First-principles data

1. BrFNa2 in No. 123: PBEsol+D3(BJ) (remark: doubtful: the cell and its end members may not have kept one structure) ΔH_mix relative to NaF (Fm-3m) and NaBr (Fm-3m) 221.2 meV/atom
2. Br3FNa4 in No. 221: DFT-LDA (remark: doubtful: it includes the strain energy of another functional's geometry) ΔH_mix relative to NaF (Fm-3m) and NaBr (Fm-3m) 142.3 meV/atom